[LAK on r²SCAN geometries] non-crystalline In–Ga–Zn oxide with [In]:[Ga]:[Zn] = 1:4:1, O atom (bonded to 2 Ga and 2 Zn; 2.40 Å from the defect) at an O vacancy holding one H (charge +1; as H on metal; the missing O was bonded to 3 Ga; nearest metals Ga at 1.8 Å, Ga at 2.0 Å, Ga at 2.2 Å, Ga at 3.1 Å and Zn at 3.1 Å) (remark: such values missed their lab check; a learned potential made the glass): nuclear quadrupole coupling constant C_Q of ¹⁷O = 3.82 MHz
[PBE0-D3(BJ)//ωB97X-D3(BJ)] dissociative electron ionisation of an isolated NbOF2 molecule giving neutral NbF2, O⁺ and 2 outgoing electrons (remark: not checked against measurements): 0 K thermochemical limit for the reaction = 20.86 eV
[r²SCAN+rVV10] H-adsorbed β-Ga2O3(010) (rearranged, initially bare, 10.2 atoms/nm²), lateral cell area of 1.37 nm² (remark: a rebuilt layer, which a real surface needn't reach): VBM of the upper half of the slab vs. vacuum = -6.84 eV, LUMO level of the upper half of the slab relative to vacuum = -2.56 eV
[r²SCAN + Kubo-Greenwood on PBEsol geometries] RuAl in Pm-3m, randomly placed Cl atoms on Ru sites, 6.1 per 100 lattice sites, or 12% of the Ru sites, atoms at rest, averaged over directions (remark: not checked against measurements; many defects may have changed form on relaxing): electrical resistivity in the T → 0 limit = 138 μΩ·cm, ρ_res/c (c = defect concentration) = 23 μΩ cm per % of sites
[HSE] NbPSe in Immm, crystal structure from r²SCAN, cell edges a, b, c in order of increasing length: average Fermi velocity = 4.95 ×10⁵ m/s
[harmonic transition-state theory on r²SCAN+rVV10//rev-vdW-DF2] dissociation of adsorbed HN(CH3)2 into adsorbed N(CH3)2 and H on Mo/N-terminated β-Mo2N(001) (remark: the same calculation in rev-vdW-DF2 missed its lab check on barriers): log10 k_fwd (s⁻¹) at 200 °C = 4.1, log10 k_fwd (s⁻¹) at 300 °C = 5.7, log10 k_fwd (s⁻¹) at 400 °C = 6.8, log10 of the backward rate constant in site⁻¹ s⁻¹ at 300 °C and unit coverages = 3.4, log10 γ at 300 °C, γ = reaction probability per gas-surface collision = 0.0
[PBE0-D3(BJ)//ωB97X-D3(BJ)] the gas-phase dissociative electron attachment e⁻ + SeO2(OH) → SeO2 + OH⁻ (remark: not checked against measurements): 0 K thermochemical limit for the reaction = -0.40 eV
[HSE06-D3(BJ)//r²SCAN+rVV10] α-cristobalite SiO2(101) with 4.9 single silanols per nm², etch step (*O)3HfF + HF(g) → (*O)2HfF2···*OH (HF adding across the Hf-O back bond; Hf in place of the reacting Si atom), 1.63 nm² cell (remark: not checked against measurements): initial-state adsorption energy E_ad (negative for binding) = -0.74 eV, product energy minus the sum of the isolated reactant energies = -0.78 eV, net energy change from non-interacting reactants to product at the preferred site among those tested = -1.23 eV
[r²SCAN+rVV10] Mo(110) with 0.9×10¹⁴ I/cm² on its terrace, etch step *MoI + *I → MoI2(g) (the Mo is an adatom, and takes I from the terrace), lateral cell area of 1.12 nm² (remark: not checked against measurements; the open-shell product is less sure): energy of reaction with the products at infinite separation = 6.81 eV, E_des of the gaseous product = 6.68 eV
[scalar-relativistic LDA] an isolated pair of neutral H and Te atoms, lowest electronic state found, relative to the separate atoms (remark: not checked against measurements): pair potential V(r) at r = 0.25 Å = 686.6 eV, pair potential V(r) at r = 0.3 Å = 462.6 eV, pair potential V(r) at r = 0.35 Å = 319.8 eV, pair potential V(r) at r = 0.4 Å = 226.9 eV, pair potential V(r) at r = 0.45 Å = 165.2 eV, pair potential V(r) at r = 0.5 Å = 123.3 eV
[transition-state theory on r²SCAN+rVV10] clean (0001) surface of ruthenium, reaction [C2H3O2]* + HfCp(OMe)3 → OMe* + [C2H3O2]Hf(C5H5)(OMe)2* (HfCp(OMe)3 = (cyclopentadienyl)trimethoxohafnium) at a full inhibitor layer of acetic acid (bound by AcOH → C2H3O2* + ½ H2; 7.6 per nm²), less one molecule per cell,, 1.57 nm² periodic slab, gas held at 10 Pa (remark: not checked against measurements; from a constrained structure, not a true saddle; the product can fall back, so it assumes a further step that takes 1 s; with estimated vibrations): base-10 logarithm of the per-site net rate in s⁻¹ at 150 °C, assuming no competing reactions = -15.7, base-10 logarithm of the per-site net rate in s⁻¹ at 250 °C, assuming no competing reactions = -16.4, base-10 logarithm of the per-site net rate in s⁻¹ at 350 °C, assuming no competing reactions = -16.9
[RPBE//r²SCAN+rVV10] otherwise bare Ge(001)-(2×1) strained +1.5% in plane, reaction Cl* + H* → HCl(g) (recombinative desorption) at neighbouring atoms of two dimers in one row (Ge-Cl and Ge-H), 2.64 nm² slab cell (remark: r2SCAN+rVV10 missed its lab check on barriers): reaction barrier = 1.24 eV, activation energy of the reverse reaction starting from the adsorbed products = 0.07 eV, overall barrier height, largest energy difference between any state and a later, higher one, counting desorption = 1.24 eV
[DD-PBE0] N_O in a-InGaZnO4 (cooling rate 270 K/ps), per-site values, averaged (remark: a learned potential made the glass; not checked against measurements, and a related check on crystals missed): trap depth E_c − E_t (+/−) = 1.28 eV, trap level E_t − E_v (+/−) = 2.15 eV
[PBEsol + defect scattering theory] Mo3Al in Pm-3n, off-center N on Mo's site (remark: not checked against measurements; another form has nearly the same energy): residual resistivity per atomic percent in the dilute limit = 41.7 μΩ cm per at.%
[LAK + Boltzmann transport] pristine, atomically flat Cu(100) surface of fcc Cu, cell cross-section parallel to the surface: 102 Å² (remark: the same calculation in r2SCAN missed its lab check): surface diffuseness 1 − p (0 = fully specular) = 0.007, resistivity increase due to surface scattering times film thickness, per surface, for thick films = 0.08 μΩ cm nm, non-specularity 1 − p of electron scattering, unrelaxed geometry (0 if specular) = 0.005, (ρ_film − ρ_0)·t/2 for a thick film with two identical, totally diffuse surfaces = 11.40 μΩ cm nm
[HSE06+rVV10 on r²SCAN+rVV10 geometries] one Li adatom on unsupported monolayer 1H-MoS2 with both S sites of one vertical column occupied by O, as adsorbed, periodic sheet model with 81 atoms (remark: the spin state depends on the k-mesh): energy of the highest occupied state referenced to the atom-side vacuum level = -4.27 eV, lowest unoccupied molecular orbital (LUMO) energy with respect to the vacuum on the atom's side of the sheet = -3.95 eV
[r²SCAN + a Boltzmann size-effect model] CaCu5-type LaCu5 in P6/mmm, (10-10) top surface, current in that plane and perpendicular to [0001], single crystal with fully diffuse surfaces (remark: not checked against measurements; its bulk resistivity comes from a calculation that missed its lab check; the phonons aren't converged): 295 K resistivity of a square nanowire, 5 nm × 5 nm cross-section = 59.0 μΩ·cm, 295 K resistivity of a square nanowire, 10 nm × 10 nm cross-section = 46.2 μΩ·cm, 295 K resistivity of a square nanowire, 20 nm × 20 nm cross-section = 39.7 μΩ·cm
[optB88-vdW//rev-vdW-DF2] W((CH3)3CN)2(N(CH3)2)2 adsorbed on Si-terminated tetragonal WSi2(112) (remark: the same calculation in rev-vdW-DF2 missed its lab check on binding energies): Gibbs free energy change on adsorption (harmonic) at 200 °C and 10 Pa = -0.93 eV, Gibbs free energy change on adsorption (harmonic) at 300 °C and 10 Pa = -0.54 eV, Gibbs free energy change on adsorption (harmonic) at 400 °C and 10 Pa = -0.15 eV
[transition-state theory on r²SCAN+rVV10] amorphous phase of ZrO2, one Kr atom, in the ring of 5 Zr and 5 O forming one cell's limiting constriction, whose centre lies 1.68 Å from the nearest atom of the undistorted network, shortest contact 2.55 Å for Kr···O (remark: not checked against measurements; a learned potential made the glass; bonds of the glass change; a lower path may be missing; uncertain by an order of magnitude or more; a real film may be far more permeable): log10 of that cell's dilute-gas permeability in mol/(m s Pa) at 25 °C = -125.6, log10 of that cell's dilute-gas permeability in mol/(m s Pa) at 200 °C = -84.6, log10 of that cell's dilute-gas permeability in mol/(m s Pa) at 400 °C = -63.8
[transition-state theory on r²SCAN+rVV10] amorphous Ta2O5 with 4.7 OH per 100 Å² of surface, reaction O-H* + MoO2Cl2 → O-MoOCl2(OH)* at a full inhibitor layer of butylphosphonic acid (bound by BuPO3H2 + OH* → PC4H10O3* + H2O; 4.7 per nm²), less one molecule per cell,, 1.27 nm² periodic slab, gas held at 10 Pa (remark: not checked against measurements; a surface atom is drawn up, over an unknown barrier; an unconfirmed saddle; one patch of a glass that a learned potential made; the product can fall back, so it assumes a further step that takes 1 s; the reference layer relaxed to a lower form; the slab has a lower form; with estimated vibrations): base-10 logarithm of the per-site net rate in s⁻¹ at 250 °C, assuming no competing reactions = -14.1, base-10 logarithm of the per-site net rate in s⁻¹ at 400 °C, assuming no competing reactions = -14.1, base-10 logarithm of the per-site net rate in s⁻¹ at 550 °C, assuming no competing reactions = -14.0
[r²SCAN] non-crystalline In–Ga–Zn oxide with [In]:[Ga]:[Zn] = 3:1:1, O atom (bonded to 2 In and 1 Ga; 2.52 Å from the defect) at an O vacancy holding one H (charge -1; as H on metal; the missing O was bonded to 2 In and 1 Zn; nearest metals Ga at 1.1 Å, Zn at 1.8 Å, Zn at 2.0 Å, In at 3.3 Å and Zn at 3.4 Å) (remark: such values missed their lab check; a learned potential made the glass; it may ionize in a larger cell; metals trap two of the electrons, and in HSE06 such forms are almost never as stable as charge +1): nuclear quadrupole coupling constant C_Q of ¹⁷O = 5.24 MHz, EFG tensor asymmetry = 0.62
[HSE] C in Fd-3m, (Si_C–B_C) defect complex, minimum-energy configuration at every charge state: trap level E_t − E_v (+/0) = 0.31 eV, pressure coefficient of the energy separation from the VBM up to the (+1/0) level = 2 meV/GPa, pressure coefficient of the depth of the (+1/0) charge transition level below the conduction band edge = 3 meV/GPa
[r²SCAN+rVV10] 2% biaxially compressed free-standing ML 2H-MoS2 containing one O_S defect (remark: not checked against measurements): neutral formation energy from O2 gas and α-S = -1.62 eV
[HSE06 at r²SCAN's lattice] Si, (N_i–Bi_Si) defect complex, charge +2, Cs symmetry, local vibrational mode: the 2nd highest of 3: harmonic frequency calculated in the 64-atom host supercell with one k-point = 876 cm⁻¹
[harmonic transition-state theory on RPBE//rev-vdW-DF2] surface reaction CH2CHCH* → CHCHCH* + H* on the Ni-terminated δ-Ni2Si(100) surface (axes b < a < c): log10 k_fwd (s⁻¹) at 200 °C = 7.2, log10 k_fwd (s⁻¹) at 300 °C = 8.3, log10 k_fwd (s⁻¹) at 400 °C = 9.0, log10 of the backward rate constant in site⁻¹ s⁻¹ at 300 °C and unit coverages = 8.4
[r²SCAN-D4/SMD//B3LYP-D4 with 12 explicit outer waters] ionization equilibrium [GeCl4(OH)(H2O)]⁻ ⇌ H⁺ + [GeCl4(OH)2]²⁻ in water (remark: the same calculation in ωB97M-V/SMD missed its lab check; the method's mean absolute error on like measurements is 2.6 log units; a species often fell apart among outer waters): −log K_a at 25 °C = 2.5
[r²SCAN+rVV10] amorphous HfO2 with 6.7 OH per 100 Å² of surface, reaction O-H* + Hf(NMe2)4 → O-Hf(NMe2)3* + HNMe2 (Hf(NMe2)4 = tetrakis(dimethylamido)hafnium) at a full inhibitor layer of (diethylamino)trimethylsilane (bound by SiMe3(NEt2) + H* → SiC3H9* + C4H11N; 2.5 per nm²), lateral cell area: 1.19 nm² (remark: one patch of a glass that a learned potential made): Bader partial charge on the reacting O atom in the transition-state structure = -1.32 e, Bader partial charge on the reacting H atom in the transition-state structure = 0.58 e, Bader partial charge on the reacting Hf atom in the transition-state structure = 2.47 e, Bader partial charge on the reacting N atom in the transition-state structure = -1.23 e
[r²SCAN] indium zinc oxide (amorphous, 2 In per 1 Zn), H atom (neighbours Zn at 1.78 Å (which has 3 O), In at 1.88 Å (4 O); nearest O at 2.63 and 2.73 Å) at an O vacancy holding two H (charge 0; as two H on metals; the missing O was bonded to 2 In and 2 Zn; nearest metals In at 2.1 Å, Zn at 2.2 Å, Zn at 2.3 Å, In at 2.3 Å and Zn at 3.3 Å) (remark: such values missed their lab check, which had only other elements; a learned potential made the glass): quadrupolar coupling C_Q(²H) = 0.058 MHz, EFG tensor asymmetry = 0.26
[RPBE] Au in Fm-3m, Cr_Au: local magnetic moment of the Cr defect atom, positive when parallel to the cell's total moment = 3.76 Bohr magnetons
[rev-vdW-DF2//PBE0-D3(BJ)] gas-phase reaction Rh(cod)Cp → Rh(cyclo[CH2CH2CHCHCH2CHCHCH]) + CpH, cod: 1,5-cyclooctadiene (remark: the same calculation in ωB97M-V missed its lab check on main-group barriers; the saddle lies below the separated products): activation enthalpy at 298 K (one step) = 289.0 kJ mol⁻¹
[scalar-relativistic r²SCAN] isolated Be⁰–Zr⁰ atom pair, lowest-energy state found, ratio of the interatomic potential to the unscreened nuclear repulsion (remark: not checked against measurements; r2SCAN's free Zr atom has a configuration that isn't the lowest in CCSD(T)): φ(r = 2.2 Å) = -0.000856
[r²SCAN-D4//PBE0-D3(BJ)] the gas-phase reaction GeCl2(NHMe2) → GeCl2 + HNMe2 (remark: not checked against measurements): bond dissociation enthalpy at 298 K = 115.2 kJ mol⁻¹